compound; symmetry; system; method; remark; result; measured
VTaO4; Cmmm, #65; under an applied pressure of 10 GPa; PW91; -; volume 10.7 Å³/atom; -
Ti2CdPb; Pmmm, #47; -; WC; -; "transverse speed of sound in a polycrystal 2.316 km/s; elastic Debye temperature 287.3 K"; -
CuCrTiTe4; Ima2, #46; -; MACE-MPA-0 (machine-learned potential); doubtful; volume 26.2 Å³/atom; -
In3N2P; P3m1, #156; -; PBEsol; -; volume 18.4 Å³/atom; -
ScPb2TaO6; Amm2; -; r²SCAN; doubtful: it includes the strain energy of another functional's geometry; energy of formation -2.64 eV/atom; -
KNbNCl; P-6m2, #187; -; MACE-MPA-0 (machine-learned potential); -; energy of formation -0.53 eV/atom; -
CoPdB; Ima2; -; PBEsol; -; net moment 0.24 μB/atom; -
In2SeS; P-3m1; +0.5% biaxial strain in the (0001) plane; PBEsol+D3(BJ); -; mean electron mass 0.08 m_e; -
Sr3Cr2O6; R-3c, #167; -; PBE+U; -; energy of formation -2.79 eV/atom; -
SnSi2Ge3; P3m1, #156; under an applied pressure of 3 GPa; PET-MAD-S 1.6 (machine-learned potential); -; volume 22.8 Å³/atom; -
KFeTe2; C2/c; +3% biaxial strain in the (010) plane, other dimensions held; PBEsol; -; net moment 0.00 μB/atom; -
CuPt-ordered InP0.5As0.5; R3m, #160; -; revTPSS; -; volume 27.2 Å³/atom; -
Sn2Si3GeN8; Pm, #6; -; r²SCAN; doubtful; energy of formation -0.46 eV/atom; -
CaB3C3; R3m, #160; -; PBEsol; without LO-TO splitting; top optical phonon 1227 cm-1; -
wurtzite InN; P63mc; -; PBE; -; "density 6.646 g/cm³; mean distance to the nearest neighbour 2.184 Å; lattice constant a 3.583 Å; lattice constant c 5.791 Å; mean distance from the In site to its 4 nearest neighbours 2.187 Å"; density = 6.88 g/cm³ (hexagonal, 298 K), a = 3.548 Å (hexagonal, unstrained)
AuMnS2; R-3m; -; PET-OMat-S (machine-learned potential); -; energy of formation -0.43 eV/atom; -
AlIn2GaN4; Cm, #8; [010]–[100] shear strain: +0.75%; PBE0@PBE; -; computed smallest direct gap 2.326 eV; -
ZnSiTe3; R3c, #161; -; PBE; doubtful; density of states within about 0.2 eV of the Fermi level 0.343 states/eV per atom; -
HfSiC2; R3m, #160; -; PET-OMat-S (machine-learned potential); -; volume 13.4 Å³/atom; -
Sc4Te2Se; R-3m, #166; -; PBE; -; energy of formation -1.06 eV/atom; -
CsRb3F2Br2; I4/mmm; -; LDA; without LO-TO splitting; top optical phonon 161 cm-1; -
Zn3Hg3Se2Te4; P3m1, #156; -; PET-MAD-S 1.6 (machine-learned potential); without LO-TO splitting; top optical phonon 212 cm-1; -
Y2TaNbO8; P2, #3; under an applied pressure of 8 GPa; PBE; -; "longest distance from O to its first shell of neighbours 1.968 Å; change in volume -4.930 %"; -
GaAlNP; P3m1, #156; -; PBEsol; doubtful; "elastic constant C44 52.49 GPa; Poisson's ratio (Hill average) 0.292; Vickers hardness (empirical estimate) 8.621 GPa; longitudinal speed of sound in a polycrystal 7.050 km/s; transverse speed of sound in a polycrystal 3.820 km/s; elastic Debye temperature 514.2 K"; -